DFT results

With r2SCAN+rVV10, we obtain for zirconium(II) iodide in R3m, No. 160 a lattice thermal conductivity along the a axis at 300 K from the Boltzmann transport equation with r2SCAN of 13.14 W m-1 K-1, a r2SCAN lattice thermal conductivity κL in the b direction at 300 K from the phonon Boltzmann equation of 13.14 W m-1 K-1, a lattice contribution to the c-axis thermal conductivity at 300 K from Boltzmann transport theory at the r2SCAN level of 1.22 W m-1 K-1, a Λ at κ_cum/κL = 0.5 (r2SCAN phonon BTE, 300 K) of 70.8 nm, a Tr(κL)/3 of the isotopically pure material at 300 K (BTE, r2SCAN functional) of 9.23 W m-1 K-1 and a 4ph scattering rate Γ_4ph normalised by the total rate for heat-carrying modes at 300 K (BTE with r2SCAN force constants) of 4.8 %.

With r2SCAN+rVV10, we obtain for palladium(II) sulfite in P2_1/m, No. 11 a lattice thermal conductivity along the a axis at 300 K from the Boltzmann transport equation with r2SCAN of 2.61 W m-1 K-1, a r2SCAN lattice thermal conductivity κL in the b direction at 300 K from the phonon Boltzmann equation of 10.57 W m-1 K-1, a lattice contribution to the c-axis thermal conductivity at 300 K from Boltzmann transport theory at the r2SCAN level of 6.32 W m-1 K-1, a Λ at κ_cum/κL = 0.5 (r2SCAN phonon BTE, 300 K) of 25.0 nm, a Tr(κL)/3 of the isotopically pure material at 300 K (BTE, r2SCAN functional) of 6.10 W m-1 K-1 and a 4ph scattering rate Γ_4ph normalised by the total rate for heat-carrying modes at 300 K (BTE with r2SCAN force constants) of 32.6 %.